Within HSE06, CoPSe (space group P21/c, no. 14) (biaxially strained by -1.2% in the (100) plane) is found to have a theoretical smallest valence-to-conduction band gap at the same k-point of 1.580 eV, an energy relative to the unstrained structure of 5.137 meV per atom and a mean biaxial stress (tension positive) of -4.652 GPa.
Within r2SCAN, TaNbPd (space group P4/nmm, no. 129) (biaxially strained by -4.5% in the (001) plane) is found to have a D(E) averaged from about 0.2 eV below to about 0.2 eV above EF of 0.675 states/eV per atom, an energy relative to the unstrained structure of 65.12 meV per atom and a mean biaxial stress (tension positive) of -13.39 GPa.
Within WC, CrRh3 (space group Pm-3m, no. 221) is found to have a magnetic moment of 0.30 Bohr magnetons per atom.
Ga7P5Sb2 (space group R3m, no. 160) was studied in GFN1-xTB (tight binding), where its V/N equals 24.2 Å^3/atom.